Calculated properties

When Hf₃Ti₃C₅O [#8] is calculated with r2SCAN, the computed band gap Eg is 0.00 eV.

We ran r2SCAN on TiNb₇N₁₂ [#6] and found that its ΔEf is -1.15 eV atom⁻¹.

When LiNb₂O₅ [#12] is calculated with a learned potential, on a structure that the potential relaxed and DFT didn't, the volume after relaxation with a machine-learning interatomic potential instead of DFT is 11.23 Å³ per atom, the MLIP formation energy (MLIP-relaxed structure, no DFT relaxation) is -2.692 eV atom⁻¹ and the energy relative to competing phases from a machine-learning potential, on a geometry optimized with the potential but not with DFT is 100 meV atom⁻¹.

When Pb6Cu2S7 [R-3] is calculated with HSE06, the computed band gap Eg is 1.35 eV.

When SrRu₂Sb₂ [#139] is calculated with r2SCAN, the shear modulus G is 47 GPa and the elastic modulus is 120 GPa.

When Tl₃AsS₃ [#160] is calculated with derived from a search for surface states (r2SCAN+rVV10), the surface band gap as a percentage of the bulk gap at the semi-local level is 100 %.

When a (0001) slab of ScMo₃ [#156] is calculated with r2SCAN, the E_surf is 2.36 J/m^2.

When PtCu₂Zn [#123] is calculated with r2SCAN, the V/N is 12.9 Å³ per atom.

We ran r2SCAN on BaNb4O3N2 [I4/mmm] and found that its ΔEf is -1.93 eV atom⁻¹.

When MgVO2 [R-3m] is calculated with r2SCAN+U+rVV10, the compression modulus is 179 GPa.

We ran r2SCAN on interstitial H in ScMg5 [P3m1] and found that its ΔM_tot of the cell on adding one H atom is 0.31 μB.

We ran PBEsol on Ca2ThB6C6 [Pbam] and found that its ΔEf is -0.39 eV atom⁻¹.

We ran r2SCAN+rVV10 on InTe₃ [#129] and found that its ΔEf is -0.19 eV atom⁻¹.

We ran GW (G0W0 from r2SCAN) on La₂Ga₄O₉ [#55] (start: r²SCAN) and found that its computed band gap Eg is 5.19 eV.

We ran r2SCAN on Rb₃Ga₁₃As₁₀ [#200] and found that its magnetic moment per atom is 0.00 μB per atom.

We ran r2SCAN on a (101) slab of TiV₄MnRu₂ [#123] and found that its E_vac − EF is 3.51 eV.

We ran HSE06 on RbReO4 [Pbcn] and found that its computed direct gap Eg^dir is 5.82 eV.

We ran r2SCAN on CaYPt₄Si₄ [#99] and found that its shear modulus G is 32 GPa and its elastic modulus is 90 GPa.

When a manganese-on-germanium substitution (MnGe) in β-cristobalite-type GeO₂ [#122] is calculated with r2SCAN, against HSE06's band edges, the donor transition level below the conduction band minimum is 3.14 eV, the acceptor ionization energy is 4.03 eV and the depth of the deepest Mn level is 2.63 eV.

We ran LDA on PrNiGe3 [I4mm] and found that its V/N is 17.7 Å³ per atom.

When the (001) surface of Hf5N4 [I4/m] is calculated with r2SCAN, the E_surf is 1.63 J/m^2.

We ran r2SCAN+rVV10 on CuPSe₂ [#60] and found that its theoretical density is 4.88 g/cm3, its E_hull (compound itself excluded from the hull) is -40 meV atom⁻¹ and its cohesive energy is 3.46 eV atom⁻¹.

When SrBe₂N₂ [#140] is calculated with HSE06, the computed direct gap Eg^dir is 3.19 eV, the computed band gap in the presence of spin-orbit coupling is 3.07 eV, the theoretical density is 3.77 g/cm3 and the E_hull (compound itself excluded from the hull) is -121 meV atom⁻¹.

We ran HSE06 with spin-orbit coupling on ReSeS [#2] and found that its offset of the lowest direct bandgap above the fundamental bandgap (HSE06 hybrid functional with spin–orbit interaction) is 0.02 eV and its Eg(HSE06) − Eg(HSE06+SOC) is 0.14 eV.

When MgZnAl₂GeTe₃ [#25] is calculated with HSE06, the V/N is 29.0 Å³ per atom.

We ran r2SCAN on SrLa₆Zr₇N₁₄ [#148] and found that its ΔEf is -1.73 eV atom⁻¹.

We ran PET-MAD on a (110) slab of Zr₅Te₄ [#87] and found that its adsorption energy of intact N₂ from a machine-learned potential, with geometries optimized by the same potential is -0.77 eV.

We ran HSE06+D3 on K2SeS4 [C2] and found that its ΔEf is -0.64 eV atom⁻¹.

We ran r2SCAN on HfPt [P63/mmc] and found that its theoretical density is 15.36 g/cm3, its E_hull (compound itself excluded from the hull) is 243 meV atom⁻¹, its cohesive energy is 7.00 eV atom⁻¹ and its density of states at the Fermi level is 0.65 per eV per atom.

When La3Ir3O11 [Pn-3] is calculated with r2SCAN (remark: the magnetic order is undecided), the largest local moment is 0.49 μB, the μ_0M_s is 0.00 T, the modulus of the electron spin polarization P(EF) is 0.00 % and the min(E_non-FM) − EFM is -25 meV per magnetic atom.

When TlAg₂AlS₄ [#82] is calculated with r2SCAN+rVV10, the magnetic moment per atom is 0.00 μB per atom.

We ran r2SCAN on BaSc3HfGeN3 [Cmcm] and found that its ΔEf is -1.61 eV atom⁻¹.